C20H14I2N4O2 in P-1, no. 2
functional: r2SCAN+rVV10
energy above hull: 408 meV/atom
cohesive energy: 5.04 eV/atom
density: 2.04 g/cm³
formation energy with spin-orbit coupling: 0.075 eV/atom

TaRuAs (tantalum ruthenium arsenide) in P-6m2, no. 187
functional: r²SCAN
mean Bader charge (Ta): 1.24 e
mean Bader charge (Ru): -0.69 e
mean Bader charge (As): -0.54 e

Rh2InSi2 (rhodium indium silicide) in I4/mmm, no. 139
functional: r²SCAN
mean Bader charge (Rh): -1.35 e
mean Bader charge (In): 0.55 e
mean Bader charge (Si): 1.08 e

Ba3Se in R-3m
functional: r2SCAN+rVV10
largest spin moment within a sphere: 0.26 μB

Hf5Ga3B (hafnium gallium boride) in P63/mcm, no. 193
functional: r²SCAN
reflectance (450 nm): 50 %
reflectance (550 nm): 50 %
reflectance (633 nm): 54 %
reflectance (650 nm): 54 %

Y2Pt4In3Sn intermetallic in P-4m2, no. 115
functional: r²SCAN
electrons per atom (filled shells, Y 4d): 1.9
band centre from the Fermi level (filled shells, Y 4d): -2.52 eV
electrons per atom (filled shells, Pt 5d): 9.0
band centre from the Fermi level (filled shells, Pt 5d): -3.40 eV
electrons per atom (filled shells, In 5s): 1.2
band centre from the Fermi level (filled shells, In 5s): -6.37 eV

Tl2YScS4 (thallium yttrium scandium sulfide) in P2/m, no. 10
functional: r2SCAN+rVV10
mean electron mass: 0.76 electron masses

Na2HBO2 in Cmcm, no. 63
functional: r²SCAN
distance to the next valence band: 0.14 eV

Pd6CuGa2 intermetallic in P42/mnm, no. 136
functional: r²SCAN
interband ε2 (0.5 eV): 57
interband ε2 (0.75 eV): 43
interband ε2 (1 eV): 33
interband ε2 (1.25 eV): 27
interband ε2 (1.5 eV): 22
interband ε2 (2 eV): 17

Rb6I5Cl in C2/m, no. 12
functional: r2SCAN+rVV10
mean Bader charge (Rb): 0.83 e
mean Bader charge (I): -0.82 e
mean Bader charge (Cl): -0.87 e

Zr5Ru4Ag intermetallic in P4/mmm, no. 123
functional: r²SCAN
interband ε2 (0.5 eV): 51
interband ε2 (0.75 eV): 50
interband ε2 (1 eV): 35
interband ε2 (1.25 eV): 32
interband ε2 (1.5 eV): 27
interband ε2 (2 eV): 20

Sc4Mo2Zn3C3 (scandium molybdenum zinc carbide) in C2/c, no. 15
functional: r²SCAN
energy of formation: -0.46 eV per atom

Hf6RuN in P-1
functional: r²SCAN
states at the Fermi level per eV per atom of its element (Hf 5d): 0.47
states at the Fermi level per eV per atom of its element (Ru 4d): 0.19
states at the Fermi level per eV per atom of its element (N 2p): 0.051

Ba3Bi5 intermetallic in Fdd2, no. 43
functional: r2SCAN+rVV10
mean Bader basin volume (Ba): 30.6 Å³
mean Bader basin volume (Bi): 43.5 Å³

ReTe2 in P-1
functional: r2SCAN+rVV10
elastic constant (C11): 175 GPa
elastic constant (C12): 36.2 GPa
elastic constant (C13): 15.7 GPa
elastic constant (C22): 180 GPa
elastic constant (C23): 9.8 GPa
elastic constant (C33): 34.6 GPa

La2Cu4AuSi3 (lanthanum copper gold silicide) in P-4m2, no. 115
functional: r²SCAN
volume: 17.7 Å³ per atom

CaAg2Zn2 intermetallic in I4/mmm, no. 139
functional: r²SCAN
states at the Fermi level per eV per atom of its element (Ca 3d): 0.57
states at the Fermi level per eV per atom of its element (Ag 4d): 0.040
states at the Fermi level per eV per atom of its element (Zn 3d): 0.006

PbLa2Br2 (lead lanthanum bromide) in R-3m, no. 166
functional: r2SCAN+rVV10
band centre from the valence band top (filled shells, La 4f): -1.49 eV
electrons per atom (filled shells, Br 4p): 5.3
band centre from the valence band top (filled shells, Br 4p): -4.50 eV

TaNbNi in Ima2
functional: r²SCAN
states at the Fermi level: 1.02 per eV per atom

BaSrCuGeSi2 in Fmmm, no. 69
functional: r²SCAN
mean Bader basin volume (Ba): 27.0 Å³
mean Bader basin volume (Sr): 20.2 Å³
mean Bader basin volume (Cu): 20.2 Å³
mean Bader basin volume (Ge): 27.8 Å³
mean Bader basin volume (Si): 25.7 Å³

AgIn5Ga4 intermetallic in P4/mmm, no. 123
functional: r²SCAN
volume: 21.8 Å³ per atom

Pt3AuBi8 intermetallic in R-3, no. 148
functional: r2SCAN+rVV10
volume: 26.1 Å³ per atom

hexagonal close-packed elemental lithium
functional: r²SCAN
reflectance (450 nm): 93 %
reflectance (550 nm): 93 %
reflectance (633 nm): 92 %
reflectance (650 nm): 92 %

Na3IO4 in Pmn21, no. 31
functional: r²SCAN
electron density of states mass: 2.7 m_e
effective density of conduction states at 300 K: 1.1e+20 per cm³
distance to the next conduction band: 0.00 eV
hole mass: 6.2 m_e
hole density of states mass: 10 m_e
effective density of valence states at 300 K: 8.3e+20 per cm³

Tl2CaPaS4 (thallium calcium protactinium sulfide) in P2/m, no. 10
functional: r2SCAN+rVV10
plasma frequency: 1.17 eV
rms Fermi velocity: 2.60 ×10⁵ m/s
resistivity times mean free path: 111 ×10⁻¹⁶ Ω m²
lowest plasma frequency: 0.08 eV
highest plasma frequency: 1.91 eV
resistivity times mean free path along best axis: 47.2 ×10⁻¹⁶ Ω m²

ZnNi2AsO6 in P1, no. 1
functional: HSE06
sizes of the largest moments within atomic spheres (Ni): 1.68 μB

TaV3Ru6 intermetallic in P21/m, no. 11
functional: r²SCAN
electrons per atom (filled shells, Ta 5d): 3.8
band centre from the Fermi level (filled shells, Ta 5d): -2.99 eV
electrons per atom (filled shells, V 3d): 3.8
band centre from the Fermi level (filled shells, V 3d): -2.88 eV
electrons per atom (filled shells, Ru 4d): 7.3
band centre from the Fermi level (filled shells, Ru 4d): -3.20 eV

BaMgPt intermetallic in Pnma, no. 62
functional: r²SCAN
states at the Fermi level: 0.33 per eV per atom

Cs3ZnI5 in Pnma
functional: r2SCAN+rVV10
nearest neighbours (Zn–I): 2.60 Å
nearest neighbours (Cs–I): 3.73 Å

WMo3 intermetallic in R-3m, no. 166
functional: r²SCAN
states at the Fermi level per eV per atom of its element (W 5d): 0.37
states at the Fermi level per eV per atom of its element (Mo 4d): 0.46

Cr3NbS8 (chromium niobium sulfide) in R-3m, no. 166
functional: r²SCAN
electrons per atom (filled shells, Cr 3d): 4.7
band centre from the Fermi level (filled shells, Cr 3d): -2.23 eV
electrons per atom (filled shells, Nb 4d): 3.8
electrons per atom (filled shells, S 3p): 4.5
band centre from the Fermi level (filled shells, S 3p): -2.79 eV

Zr4GaC2 (zirconium gallium carbide) in Cmcm, no. 63
functional: r²SCAN
resistivity times mean free path along worst axis: 29.9 ×10⁻¹⁶ Ω m²